Computed values

crystal	symmetry	functional	formation enthalpy [eV atom⁻¹]
Bi1 Li1 Sr1	I4$_1$md, no. 109	DFT-PBEsol	-0.8
La1 Si1 Ti1	P4/nmm, no. 129	DFT-r2SCAN	-0.6